First-principles data

At the r²SCAN+D4 level, Ti5Te2 in I4/mmm (remark: the magnetic order is undecided) shows a total magnetic moment per atom of 0.02 μ_B/atom. At the r²SCAN+rVV10 level, orthorhombic BaYCuS$_{3}$ in Cmcm, orthorhombic shows a total magnetic moment per atom of 0.00 μ_B/atom. According to r2SCAN meta-GGA, tetragonal NaSrNi$_{2}$N$_{2}$ in P$\bar{4}$m2, tetragonal has a total magnetic moment per atom of 0.00 μ_B/atom. At the r2SCAN meta-GGA level, 6H hexagonal perovskite barium germanate shows a total magnetic moment per atom of 0.00 μ_B/atom. According to DFT (PBEsol), tetragonal Ac$_{2}$Hg$_{2}$TlGa$_{5}$ in P$\bar{4}$m2, tetragonal has a total magnetic moment per atom of 0.00 μ_B/atom. At the r²SCAN+rVV10 level, tetragonal zinc cyanamide in I$\bar{4}$2d, tetragonal shows a total magnetic moment per atom of 0.00 μ_B/atom. At the r2SCAN meta-GGA level, rhombohedral Be$_{2}$W$_{2}$BN$_{5}$ in R3m, rhombohedral shows a total magnetic moment per atom of 0.00 μ_B/atom. According to r2SCAN meta-GGA, orthorhombic InSn in Pmmm, orthorhombic has a total magnetic moment per atom of 0.00 μ_B/atom. At the vdW-DF3-opt2 level, BaCa7Br8F8 in Pmm2 shows a total magnetic moment per atom of 0.00 μ_B/atom. According to r²SCAN+rVV10, AuPd2Te3Se3 in R3 has a total magnetic moment per atom of 0.00 μ_B/atom. At the optB86b-vdW level, trigonal SrCaN in P3m1, trigonal shows a total magnetic moment per atom of 0.00 μ_B/atom. At the r2SCAN meta-GGA level, hexagonal YPd$_{2}$Al$_{3}$ in P6/mmm, hexagonal shows a total magnetic moment per atom of 0.00 μ_B/atom.